First-principles data

[r²SCAN+rVV10] layer-doped antipolar Pbca ZrO2 (6.25% Si on a cation basis, filling in turn neighboring cation planes whose normal is the polar phase's b axis), unstrained Zr30Si2O64 supercell: average Bader charge of Si = 3.28 e, average Bader charge of Zr = 2.69 e, average Bader charge of O = -1.36 e